Computed values

an O vacancy near the interface of SiO2 on the polar faces of GaN, 1.8 Å into the amorphous SiO2 from interface 2, the N face, (000-1), of GaN against SiO2, total charge +1, reaction: H in the O vacancy → the vacancy + H on a nearby anion by HSE06 + transition-state theory with a kT/h prefactor (remark: one path at one site in one model; not checked against measurements) -> log10 of the zero-point-corrected forward rate per second (at 125 °C) -3.4, log10 of the zero-point-corrected forward rate per second (at 400 °C) 3.5, log10 of the zero-point-corrected reverse rate per second (at 125 °C) 2.7, log10 of the zero-point-corrected reverse rate per second (at 400 °C) 7.1
Si₀.₅Ge₀.₅(100) (2×1) reconstruction with one Cl on each atom of the dimers, etch step (*Si)GeCl3 + Cl(g) → *Si• + GeCl4(g) (Cl• breaking the last Ge-Si back bond, from the Ge side; once the site has reacted with 2 Cl2), bonded neighbors of one Ge in the initial state: Cl (2.17 Å), Cl (2.18 Å), Cl (2.19 Å), Si (2.53 Å), lateral cell area 1.22 nm² by RPBE//r2SCAN+rVV10 (remark: not checked against measurements; includes the strain of a crowded layer; one random arrangement of the alloy; without the halogen atom's spin-orbit coupling) -> adsorption energy before reaction (negative if bound) -0.11 eV, reaction energy (from the separated reactants to the separated products) -5.28 eV, reaction energy (from the separated reactants to the adsorbed products, before desorption) -5.08 eV
W-doped InGaZnO₄ (R3m, 4% of Zn sites, 4.9×10²⁰ cm⁻³), Ga and Zn in separate layers, periodic neutral dopants, undoped r2SCAN lattice, site symmetry 3m, no SOC by LAK on r2SCAN geometries (remark: not checked against measurements) -> Fermi level above the conduction band edge (undoped host with as many electrons in jellium) 1.109 eV
zirconium-doped, cation-deficient AlN, hexagonal BN-like polymorph with planarity enforced, 6.25% dopant and 2.08% compensating vacancies on cation sites, on a wurtzite-phase (0001) template at +2% epitaxial strain, single quasirandom Al₄₄Zr₃N₄₈ supercell by r2SCAN+rVV10 (remark: not checked against measurements) -> energy relative to the wurtzite film 199.6 meV per formula unit
protonolysis reaction WCl₆(g) + H₂O₂(g) → W(OOH)Cl₅(g) + HCl(g) by ωB97X-D3(BJ) (ωB97X-V for some structures) -> activation entropy at 298 K and 1 bar (from separated reactants, singlet path) -151.3 J/(mol K), zero-point contribution to the activation enthalpy (from separated reactants, singlet path) -8.3 kJ/mol
stibnite Sb2S3 (space group Pnma), Sn on Sb's site, on the 4c site with 5 S neighbours at a mean 2.70 Å by HSE06 (remark: not checked against measurements) -> highest stable charge 1 e, lowest stable charge -1 e
amorphous oxide with a metal composition of In:Ga:Zn = 1:3:6, O atom (neighbours Zn at 1.90 Å (which has 4 O), Zn at 1.93 Å (3 O), Zn at 1.98 Å (2 O); 2.61 Å from the defect) at an O vacancy with one H 2.9 Å away (charge -1; as H on metal; the missing O was bonded to 1 Ga and 3 Zn; the metals nearest to the vacant site are Zn at 1.7 Å, Ga at 1.7 Å, Zn at 1.7 Å, Zn at 2.6 Å and Zn at 2.9 Å) by LAK ΔSCF on r2SCAN geometries (remark: not checked against measurements; a learned potential made the glass; metals trap two of the electrons, and in HSE06 such forms are almost never as stable as charge +1; without the cell's charged background, about 0.2 eV higher per unit of positive charge) -> core-level O 1s binding-energy shift (relative to its element's mean in the defect-free film) -1.11 eV
extra cobalt atom in a bond-switched, ordinary-density glassy SiO₂ model, averaged over the lowest-energy site in each cell by r2SCAN+rVV10 on r2SCAN geometries (remark: not checked against measurements; the glass is a bond-switching model; charge or spin leaves the guest in some cells; inside a band) -> transition level above valence band (+3/+2) -1.46 eV